Calculated properties

When SnSi9 (space group I-4) is calculated with the study of doping limits (r2SCAN, against HSE06's band edges), the E_pin(p-type) − E_VBM is -1.29 eV and the n-type doping limit below the conduction band minimum is -1.04 eV.
When Pt₇Y₁₆Ge₈ (space group Pm, no. 6) is calculated with DFT-PBEsol, the shear modulus μ is 42 GPa and the modulus of elasticity is 108 GPa.
We ran DFT (r2SCAN) on the (0001) facet of Hg₂Ag₃Sc (space group P6̄2m, no. 189) and found that its E_surf is 0.78 J/m^2.
When SnCs₂F₄ (space group Pmmn, no. 59) is calculated with DFT (r2SCAN), the cell volume per atom is 27.7 Å³/atom.
We ran DFT (r2SCAN) on Ir₂Co₁₁ (space group R3̄m, no. 166) and found that its magnetization M is 0.00 μB/atom.
We ran r2SCAN+rVV10 on the (010) facet of ZnLi₂SiS₄ (space group Pmn2₁, no. 31) (atoms: as cut) and found that its semilocal IP is 5.25 eV and its EA (semi-local DFT) is 1.84 eV.
We ran DFT (r2SCAN) on Rh₅In₄Li₂NaF₃₀ (space group P3̄, no. 147) and found that its cell volume per atom is 12.5 Å³/atom.
We ran r2SCANh on TiBiNaO₄ (space group P2₁/c, no. 14) and found that its cell volume per atom is 13.2 Å³/atom.
We ran DFT (r2SCAN) on CuSO4·H2O (space group P-1) and found that its shear modulus μ is 26 GPa and its modulus of elasticity is 65 GPa.
We ran DFT (r2SCAN) on HfNi12Zn3 (space group Im-3m) and found that its cell volume per atom is 11.4 Å³/atom.
We ran r2SCAN+rVV10 on BGSe (space group Pc, no. 7) and found that its formation energy from the elements is -1.03 eV/atom.
When ordered CdIn₁.₂₅Ga₀.₇₅S₄ (space group R3̄m, no. 166) is calculated with DFT (r2SCAN), the density ρ is 4.68 g/cc and the cohesive energy is 3.34 eV/atom.
When half-Heusler CoNbSb (space group F4̄3m, no. 216) is calculated with r2SCAN+rVV10, the formation energy from the elements is -0.20 eV/atom.
When AlGaSeS₂ (space group P3c1, no. 158) is calculated with r2SCAN+rVV10, the cell volume per atom is 21.3 Å³/atom.
We ran DFT (r2SCAN) on PuLuO₄ (space group C2/m, no. 12) and found that its formation energy from the elements is -3.46 eV/atom.
We ran DFT (r2SCAN) on Al₂BaSiO₆ (space group R32, no. 155) and found that its cell volume per atom is 15.2 Å³/atom.
When AlNaTe₂ (space group R3, no. 146) is calculated with r2SCAN+rVV10, the magnetization M is 0.00 μB/atom.
We ran DFT (r2SCAN) on NiVB (space group Pnma, no. 62) and found that its density ρ is 7.09 g/cc, its signed distance to the hull of all other phases (positive above) is 37 meV per atom, its cohesive energy is 5.75 eV/atom and its total DOS at the Fermi energy is 0.19 per eV per atom.
We ran DFT (r2SCAN) on ZnTl₂B₂O₅ (space group C2/c, no. 15) and found that its cell volume per atom is 15.3 Å³/atom.
We ran hybrid DFT (HSE06) on ZrSrBaO₄ (space group Pnma, no. 62) and found that its formation energy from the elements is -3.19 eV/atom.
When Rh₉Er₂B₆ (space group P6/mmm, no. 191) is calculated with DFT (r2SCAN), the formation energy from the elements is -0.71 eV/atom.
When the (110) surface of CuInTeS (space group I212121) is calculated with r2SCAN+rVV10, the E_surf is 0.50 J/m^2.
We ran hybrid DFT (HSE06) on WBSe₃ (space group P3̄m1, no. 164) and found that its theoretical electronic band gap is 1.58 eV.
When the (001) facet of Cu₄KS₃ (space group P4/mmm, no. 123) (sites: 1) is calculated with RPA, on RPBE's structures (remark: relaxed again to a volume 9% larger than its try's), the hydrogen adsorption energy in the random phase approximation is 0.29 eV.